First-principles data

- initially clean asymmetric-dimer Ge(100)-p(2×2) with HCl added to a coverage of 1.6 × 10¹⁴ cm⁻², recoil ejection of H from the surface, outward normal impulse on the hydrogen atom, bound to 1 surface germanium atom and recessed 0.51 Å from the highest atom, 1.28 nm² simulation cell at 0 K: r2SCAN molecular dynamics (remark: not checked against measurements) estimated outward kinetic energy of the ejected H atom after a recoil of 3.286 eV 0.08 eV, estimated outward kinetic energy of the ejected H atom after a recoil of 4.704 eV 1.53 eV